{"compound": "SrIrZnCd", "space_group": "Cm, No. 8", "method": "r2SCAN", "atomic volume [Å³/atom]": 24.4}
{"compound": "MgYScCo2", "space_group": "I-4m2", "method": "PBEsol", "atomic volume [Å³/atom]": 17.9}